Calculated properties

Calculations on amorphous indium-zinc oxide with a cation ratio of In:Zn = 1:2 with r2SCAN meta-GGA (remark: a learned potential made the glass) yield a population of 3-fold O sites as a share of all O of 11 %, a population of 4-fold O sites as a share of all O of 85 % and a population of 5-fold O sites as a share of all O of 4 %.